Simulation summary

rev-vdW-DF2//r2SCAN+rVV10 predicts that the reaction Mo(cht)(CO)3 → Mo(cht)(CO)2* + CO (Mo(cht)(CO)3 = tricarbonyl(cycloheptatriene)molybdenum) at a full inhibitor layer of trimethoxy(propyl)silane (bound by Si(nPr)(OMe)3 + H* → SiC5H13O2* + CH4O; 2.8 per nm²) on amorphous SiO₂ with 4.1 OH/nm² (cell footprint 1.45 nm²) (remark: not checked against measurements; a structure isn't fully relaxed; from a constrained structure, not a true saddle; one patch of a glass that a learned potential made; the slab has a lower form) has a transition-state level, with the zero of energy at the separated reactants of 4.54 eV, an activation barrier from the adsorbed state of 5.09 eV and a shift of the transition-state energy by the inhibitor, inhibited less uninhibited surface, each at its best site of 3.71 eV. HSE06-D3(BJ)//r2SCAN+rVV10 gives the reaction N-H* + HfCp(NMe2)3 → N-Hf(C5H5)(NMe2)2* + HNMe2 (HfCp(NMe2)3 = (cyclopentadienyl)tris(dimethylamido)hafnium) at a full inhibitor layer of acetylacetone (enol) (bound by Hacac + NH2* → C5H7O2* + NH3; 3.4 per nm²) on amorphous Si₃N₄ with surface densities of 4.3 NH₂ and 4.3 NH per nm² (cell footprint 1.16 nm²) (remark: not checked against measurements; from a constrained structure, not a true saddle; its edge-sharing tetrahedra may be unusually reactive; one patch of a glass that a learned potential made; the slab has a lower form) a transition-state level, with the zero of energy at the separated reactants of 7.55 eV, an activation barrier from the adsorbed state of 8.17 eV and a shift of the transition-state energy by the inhibitor, inhibited less uninhibited surface, each at its best site of 8.15 eV. optB88-vdW//r2SCAN+rVV10 gives the reaction [C4H7O2]* + HfCl4 → Cl* + [C4H7O2]HfCl3* at a full inhibitor layer of butanoic acid (bound by nPrCOOH → C4H7O2* + ½ H2; 6.3 per nm²) on pristine Ru(0001) (cell footprint 1.57 nm²) (remark: not checked against measurements; from a constrained structure, not a true saddle) a transition-state level, with the zero of energy at the separated reactants of 3.73 eV and an activation barrier from the adsorbed state of 4.19 eV.